First-principles data

formula & space group & measured & theory & computed bandgap [eV] \\
\hline
Fe2WO6 & Pbcn & - & r²SCAN+U & 2.04 \\
CaLaFeH5 & Imm2 & - & HSE06 hybrid DFT & 0.65 \\
Na4PdPtO4 & Pmmm, No. 47 & - & r2SCAN meta-GGA & 1.42 \\
CsAgHgSe$_2$ & Cmme & - & HSE06 hybrid DFT & 1.40 \\
ZnGe$_2$P$_2$ & P1 & - & HSE06 hybrid DFT & 1.50 \\
PtTa$_2$S$_6$ & C2/m & - & r2SCAN meta-GGA & 0.00 \\
Cu$_3$MnO$_4$ & Pnnm & - & r2SCAN meta-GGA & 0.57 \\
CdSiN$_2$ & Pna2$_1$ & - & HSE06 hybrid DFT & 2.81 \\
MnFe$_2$S$_4$ & Pc & - & HSE06 hybrid DFT & 2.28 \\
NaMgSb & P4/nmm & - & DFT (PBE) & 1.06 \\
NaNbMo$_2$Se$_3$ & P2$_1$/m & - & HSE06 hybrid DFT & 0.00 \\
Cu$_3$BrCl$_2$ & P3m1 & - & HSE06 hybrid DFT & 2.29 \\
(C$_4$H$_4$N$_2$)(CNBr)$_2$ & C2/m & - & r²SCAN+D4 & 3.66 \\
Sc3C2Cl & C2/m & - & HSE06 hybrid DFT & 0.62 \\
Cs$_2$TlF$_5$ & P4/mmm & - & r2SCAN meta-GGA & 3.86 \\
Ca$_2$ThS$_3$ & P6$_3$/mmc & - & HSE06 hybrid DFT & 0.27 \\
HfTiO4 & I41/amd & HfTiO4 (orthorhombic, Pbcn): optical gap = 3.42 eV (film, annealed, indirect allowed transition, XPS Hf:Ti 0.38:0.62, optical absorption) & r2SCAN meta-GGA & 4.09 \\
CuAuS & Cmcm & - & r²SCAN+rVV10 & 0.00 \\
AgTaSe$_2$ & P6$_3$/mmc & - & HSEsol & 0.07 \\
CsSrRu$_4$As$_4$ & P4/mmm & - & r²SCAN+rVV10 & 0.00 \\
Rb$_2$MnS$_2$ & P4$_2$/mcm & - & r2SCAN meta-GGA & 2.56 \\
RbYO$_2$ & R$\bar{3}$m & - & DD-r²SCANH with spin-orbit coupling & 6.52 \\
TaCl$_4$ (tantalum tetrachloride) & C2/m & - & r²SCAN+rVV10 & 1.38 \\
rhombohedral lanthanum oxyfluoride & - & - & r2SCAN meta-GGA & 4.67 \\